First-principles data

1. orthorhombic LaAu₅Si₂ [Immm]: r²SCAN density 12.6 g/cm³
2. Ba2ZnB2S6 [C2/m]: r²SCAN (remark: elastically unstable) density 3.71 g/cm³
3. rhombohedral Hf₂ZrCo₉ [R-3m]: r²SCAN density 10.3 g/cm³
4. CeAgCd2 [Fm-3m]: r²SCAN density 8.40 g/cm³